First-principles data

[transition-state theory on rev-vdW-DF2//r2SCAN+rVV10 (no better than guessing on published processes)] bare Mo(110) versus bare amorphous HfO2, initial uptake of MoCl5 after the inhibitor aniline (100 Pa; a full layer wherever it stays), precursor at 10 Pa (remark: this method missed its lab check on sticking probabilities; first steps on ideal surfaces, not a film's selectivity; one patch of a glass that a learned potential made; the limits are for a further step that takes 1 s or no time; this approach missed its lab check on selectivity; uptake on bare HfO2 may be too high): lower limit of log10 of the uptake rate on Mo(110) over that on bare HfO2 (250 °C) = -2.9, upper limit of log10 of the uptake rate on Mo(110) over that on bare HfO2 (250 °C) = 0.0